- Cs4CoGe2O7 (space group #2): PBE+U a 6.752 Å, unit-cell parameter b 7.726 Å, unit cell dimension c 7.775 Å
- ordered Ti0.5Hf0.5 (space group #25): PBEsol a 2.986 Å, unit-cell parameter b 4.711 Å, unit cell dimension c 8.155 Å, mass per unit volume 9.831 g/cc, average distance from each atom to its closest neighbor 2.791 Å, min. Hf–1NN distance 2.740 Å
- Al2GaPAs2 (space group #71), external pressure of 2 GPa: PBEsol a 3.575 Å, unit-cell parameter b 5.149 Å, unit cell dimension c 11.23 Å, mass per unit volume 4.890 g/cc, average distance from each atom to its closest neighbor 2.532 Å, average distance from the Al site to its 6 nearest neighbors 2.567 Å
- ordered Hg0.5Zn0.5S (space group #156), -3.6% equibiaxial strain in (0001): PBEsol a 3.806 Å, unit cell dimension c 6.759 Å, mass per unit volume 6.465 g/cc, average distance from each atom to its closest neighbor 2.346 Å, min. S–1NN distance 2.290 Å, longest S–X distance (X = first-shell neighbor) 2.511 Å